Calculated properties

With DFT-PBEsol, we obtain for a (1 1 0)-oriented Ti₅RhPd₄ surface (space group P4/mmm) (8.0 Å film) a surface formation energy of 2.13 J/m^2.

With DFT-HSE06, we obtain for a (3 1 1)-oriented WRh₃ surface (space group Pm3̄m) (10.4 Å film) (remark: doubtful: it includes the strain energy of another functional's geometry) a surface formation energy of 2.86 J/m^2.

With optPBE-vdW, we obtain for a nanosheet of Cr₂PdTe₆ a workfunction of 5.19 eV.

With DFT (LDA), we obtain for a nanosheet of IrPt₂S₆ (space group C2/m) (2 layers) a mean density of states in a window of roughly ±0.2 eV centred on EF of 0.436 states/eV per atom.

With HISS, we obtain for Ti₃C (space group Immm) a computed band gap of 0.00 eV.

Experimentally, bulk ZnSe (F-43m) has a band gap of 2.6 eV (300 K). Calculations on the (11-20) surface of ZnSe (space group R3m) (10.0 Å film) with mBEEF yield a computed band gap of 2.48 eV.

With r²SCAN+D3(BJ), we obtain for a nanosheet of ordered WS₁.₅Se₀.₅ (space group P2₁/m) (2 layers) an ionization potential of 5.06 eV.

With DFT-PBEsol, we obtain for a neutral native Ga interstitial in GaBPSb (space group P3m1) (36-atom cell) a computed largest spacing between adjacent energy levels near the Fermi level of 0.396 eV and a computed HOMO-LUMO gap of 0.000 eV.

With DFT-PBEsol, we obtain for Ta substituting for Pt in fluorite-type PtSn2 (space group Fm-3m) (1 in 8) (remark: doubtful) a substitution energy of 2.77 eV.

With DFT-r2SCAN, we obtain for Pt₃Pd (space group P6₃/mmc) a cell length a of 5.478 angstrom, a unit cell dimension c of 4.697 angstrom, a ρ of 18.82 g cm⁻³, a mean distance to the closest neighbouring atom of 2.734 angstrom and a shortest interatomic distance of 2.732 angstrom.

With PET-OMAD-S+D3(BJ) (machine-learned potential), we obtain for neutral Cu in an interstitial position in CsKZn₂As₂ (space group P3̄m1) (24-atom cell, from the pure elements) a ΔEf of 1.64 eV.

With DFT-PBEsol, we obtain for a Sn-for-Te substitution in platinum ditelluride (PtTe₂) (space group P3̄m1) (1 in 18) a mean density of states in a window of roughly ±0.4 eV centred on EF of 0.352 states/eV per atom.